Computed values

Mo4NbAl3 (P4/mmm) by DFT (r2SCAN) => lattice constant a 4.678 Å, lattice constant c 5.755 Å, density 7.353 g/cm³, mean distance to the nearest neighbour 2.637 Å, shortest distance from Al to its first shell of neighbours 2.657 Å, longest distance from Al to its first shell of neighbours 2.878 Å